DFT results

crystal & system & method & remark & Cl 2p3/2 BE (vs. E$_{vac}$ of the adsorbate-free surface, one-point calibration to experiment) [eV] \\
\hline
hydroxylated monoclinic HfO$_{2}$($\bar{1}$11) surface (2.3 terminal OH/nm², 2.3 bridging OH/nm²) & Cl atom (bonded to Ga, and to Hf of the surface; one of 2 alike) of intact adsorbed GaCl3, adsorbed at a surface density of 0.76 × 10¹⁴ per cm² & HSE06 ΔSCF on r2SCAN+rVV10 geometries & its lab check passed, but had no case like this & 204.33 \\